Simulation summary

| crystal | space group | case | theory | remark | result |
|---|---|---|---|---|---|
| orthorhombic Mg2ZnSeS2 | Cmc21, #36 | selenium vacancy defect (VSe) | the study of a defect in DD-RSH-CAM (with r2SCAN's lattice and size correction) | - | depth of the defect donor level below the conduction band edge (DD-RSH-CAM functional) 1.98 eV; defect acceptor level above the VBM (DD-RSH-CAM) 4.29 eV; DD-RSH-CAM energy separation between the deepest defect level and the nearer of the VBM and CBM 1.98 eV |
| fergusonite LuNbO4 | C2/c | Si on Nb's site | the study of a defect in DD-RSH-CAM (with r2SCAN's lattice and size correction) | - | depth of the defect donor level below the conduction band edge (DD-RSH-CAM functional) 4.37 eV; defect acceptor level above the VBM (DD-RSH-CAM) 2.09 eV; DD-RSH-CAM energy separation between the deepest defect level and the nearer of the VBM and CBM 2.09 eV |
| orthorhombic BaZn2O3 | Immm, #71 | fluorine in an interstitial position (F_i) | the study of a defect in DD-RSH-CAM (in r2SCAN's lattice) | - | depth of the defect donor level below the conduction band edge (DD-RSH-CAM functional) 3.38 eV; defect acceptor level above the VBM (DD-RSH-CAM) 1.66 eV; DD-RSH-CAM energy separation between the deepest defect level and the nearer of the VBM and CBM 1.66 eV |
| 8H-SiC | P63mc | interstitial Ni | the study of a defect in DD-RSH-CAM (with r2SCAN's lattice and size correction) | - | depth of the defect donor level below the conduction band edge (DD-RSH-CAM functional) 1.11 eV; DD-RSH-CAM energy separation between the deepest defect level and the nearer of the VBM and CBM 1.11 eV |
| orthorhombic Mg2CdSeS2 | Cmc21, #36 | hydrogen in an interstitial position (H_i) | the study of a defect in DD-RSH-CAM (with r2SCAN+rVV10's lattice and size correction) | - | depth of the defect donor level below the conduction band edge (DD-RSH-CAM functional) 1.33 eV; defect acceptor level above the VBM (DD-RSH-CAM) 2.95 eV; DD-RSH-CAM energy separation between the deepest defect level and the nearer of the VBM and CBM 1.33 eV; DD-RSH-CAM formation energy of H_i⁺ at the VBM referenced to H2 gas -0.67 eV |
| β-Si3N4 | P63/m | Al on Si's site | the study of a defect in DD-RSH-CAM (with r2SCAN's lattice and size correction) | - | depth of the defect donor level below the conduction band edge (DD-RSH-CAM functional) 6.64 eV; defect acceptor level above the VBM (DD-RSH-CAM) 1.41 eV; DD-RSH-CAM energy separation between the deepest defect level and the nearer of the VBM and CBM 1.41 eV |
| moganite-type AlPO4 | P2/c, #13 | chlorine in an interstitial position (Cl_i) | the study of a defect in DD-RSH-CAM (with r2SCAN's lattice and size correction) | - | depth of the defect donor level below the conduction band edge (DD-RSH-CAM functional) 6.41 eV; defect acceptor level above the VBM (DD-RSH-CAM) 4.65 eV; DD-RSH-CAM energy separation between the deepest defect level and the nearer of the VBM and CBM 4.65 eV |
| forsterite (Mg2SiO4) | - | aluminum at the silicon position (AlSi) | the study of a defect in DD-RSH-CAM (with r2SCAN's lattice and size correction) | - | depth of the defect donor level below the conduction band edge (DD-RSH-CAM functional) 7.54 eV; defect acceptor level above the VBM (DD-RSH-CAM) 3.09 eV; DD-RSH-CAM energy separation between the deepest defect level and the nearer of the VBM and CBM 3.09 eV |
| orthorhombic Ti3GeO8 | C222, #21 | indium at the titanium position (InTi) | the study of a defect in DD-RSH-CAM (with r2SCAN's lattice and size correction) | - | depth of the defect donor level below the conduction band edge (DD-RSH-CAM functional) 3.26 eV; defect acceptor level above the VBM (DD-RSH-CAM) 1.99 eV; DD-RSH-CAM energy separation between the deepest defect level and the nearer of the VBM and CBM 1.99 eV |
| In2TeSe4 | I4/m | Ru on Te's site | the study of a defect in DD-RSH-CAM (with r2SCAN+rVV10's lattice and size correction) | - | depth of the defect donor level below the conduction band edge (DD-RSH-CAM functional) 1.84 eV; defect acceptor level above the VBM (DD-RSH-CAM) 1.82 eV; DD-RSH-CAM energy separation between the deepest defect level and the nearer of the VBM and CBM 0.42 eV |
| beta-Ga2O3 | C2/m | interstitial Ga | a hydrogen-like model (on r2SCAN's band mass) | a hydrogen-like estimate | depth of the defect donor level below the conduction band edge (DD-RSH-CAM functional) 0.03 eV |
| cubic SrTiO3 | - | fluorine in an interstitial position (F_i) | the study of a defect in DD-RSH-CAM (with r2SCAN's lattice and size correction) | - | depth of the defect donor level below the conduction band edge (DD-RSH-CAM functional) 1.54 eV; defect acceptor level above the VBM (DD-RSH-CAM) 2.72 eV; DD-RSH-CAM energy separation between the deepest defect level and the nearer of the VBM and CBM 1.54 eV |
| tetragonal ZnGa2SiAs4 | I-42m, #121 | fluorine in an interstitial position (F_i) | the study of a defect in DD-RSH-CAM (with r2SCAN's lattice and size correction) | - | depth of the defect donor level below the conduction band edge (DD-RSH-CAM functional) 1.37 eV; defect acceptor level above the VBM (DD-RSH-CAM) 0.45 eV; DD-RSH-CAM energy separation between the deepest defect level and the nearer of the VBM and CBM 0.45 eV |
| tetragonal Be2GeSiN4 | I-4, #82 | carbon at the nitrogen position (CN) | the study of a defect in DD-RSH-CAM (with r2SCAN's lattice and size correction) | - | depth of the defect donor level below the conduction band edge (DD-RSH-CAM functional) 4.29 eV; defect acceptor level above the VBM (DD-RSH-CAM) 2.40 eV; DD-RSH-CAM energy separation between the deepest defect level and the nearer of the VBM and CBM 2.40 eV |
| SnO | Pmn21 | interstitial Zn | the study of a defect in DD-RSH-CAM (with r2SCAN+rVV10's lattice and size correction) | - | depth of the defect donor level below the conduction band edge (DD-RSH-CAM functional) 1.12 eV; DD-RSH-CAM energy separation between the deepest defect level and the nearer of the VBM and CBM 1.12 eV |
| zinc-blende GaAs | - | beryllium in an interstitial position (Be_i) | the study of a defect in DD-RSH-CAM (with r2SCAN's lattice and size correction) | - | depth of the defect donor level below the conduction band edge (DD-RSH-CAM functional) 0.14 eV; DD-RSH-CAM energy separation between the deepest defect level and the nearer of the VBM and CBM 0.39 eV |
| beta-MgMoO4 | - | hydrogen in an interstitial position (H_i) | the study of a defect in DD-RSH-CAM (with r2SCAN's lattice and size correction) | - | depth of the defect donor level below the conduction band edge (DD-RSH-CAM functional) 3.17 eV; defect acceptor level above the VBM (DD-RSH-CAM) 7.10 eV; DD-RSH-CAM energy separation between the deepest defect level and the nearer of the VBM and CBM 3.17 eV; DD-RSH-CAM formation energy of H_i⁺ at the VBM referenced to H2 gas -3.75 eV |
| Cd4Te6O13Cl6 | P-1 | interstitial Zn | the study of a defect in DD-RSH-CAM (with r2SCAN+rVV10's lattice and size correction) | - | depth of the defect donor level below the conduction band edge (DD-RSH-CAM functional) 2.30 eV; DD-RSH-CAM energy separation between the deepest defect level and the nearer of the VBM and CBM 2.30 eV |
| chalcopyrite AgAlSe2 | I-42d, #122 | tellurium in an interstitial position (Te_i) | the study of a defect in DD-RSH-CAM (with r2SCAN's lattice and size correction) | - | depth of the defect donor level below the conduction band edge (DD-RSH-CAM functional) 1.88 eV; defect acceptor level above the VBM (DD-RSH-CAM) 2.84 eV; DD-RSH-CAM energy separation between the deepest defect level and the nearer of the VBM and CBM 1.09 eV |
| monoclinic Mg5ZnO6 | C2/m, #12 | zinc on the magnesium site (ZnMg) | the study of a defect in DD-RSH-CAM (on r2SCAN's structures) | - | depth of the defect donor level below the conduction band edge (DD-RSH-CAM functional) 6.68 eV; DD-RSH-CAM energy separation between the deepest defect level and the nearer of the VBM and CBM 0.76 eV |
| CdBe2Se3 | Fdd2 | As on Se's site | the study of a defect in DD-RSH-CAM (with r2SCAN's lattice and size correction) | - | depth of the defect donor level below the conduction band edge (DD-RSH-CAM functional) 2.66 eV; defect acceptor level above the VBM (DD-RSH-CAM) 1.18 eV; DD-RSH-CAM energy separation between the deepest defect level and the nearer of the VBM and CBM 1.18 eV |
| cubic GeAs4Se8 | F-43m, #216 | interstitial arsenic (As_i) | a hydrogen-like model (on r2SCAN+rVV10's band mass) | a hydrogen-like estimate | depth of the defect donor level below the conduction band edge (DD-RSH-CAM functional) 0.00 eV |
| monoclinic Sn3O4 | P21/c, #14 | copper in an interstitial position (Cu_i) | the study of a defect in DD-RSH-CAM (with r2SCAN+rVV10's lattice and size correction) | - | depth of the defect donor level below the conduction band edge (DD-RSH-CAM functional) 0.37 eV; defect acceptor level above the VBM (DD-RSH-CAM) 2.55 eV; DD-RSH-CAM energy separation between the deepest defect level and the nearer of the VBM and CBM 0.37 eV |
| cubic Mg3ZnSe4 | P-43m, #215 | calcium at the selenium position (CaSe) | the study of a defect in DD-RSH-CAM (with r2SCAN+rVV10's lattice and size correction) | - | depth of the defect donor level below the conduction band edge (DD-RSH-CAM functional) 1.02 eV; defect acceptor level above the VBM (DD-RSH-CAM) 3.63 eV; DD-RSH-CAM energy separation between the deepest defect level and the nearer of the VBM and CBM 1.28 eV |